| Crystal | System | Theory | Remark | Shortest Mn-Mn bond length in the cluster [Å] | Closest contact with a surface N atom [Å] | Bader charge transfer from the cluster to the support (positive when the cluster loses electrons) [e] | μ_spin(cluster), Hirshfeld [μB] | Cluster/support interaction energy with the isolated cluster kept at its adsorbed geometry (positive for attraction) [eV] |
|---|---|---|---|---|---|---|---|---|
| Mn_2 on bare β-Mo2N-type tetragonal W2N(001) | lowest form found, including any reaction with the surface | PBEsol | it reacts with the surface, and a lower structure may well be missing; its magnetic state differs between methods; the surface is metastable, as it has a lower form | 2.54 | 1.80 | 0.22 | 3.4 | 7.87 |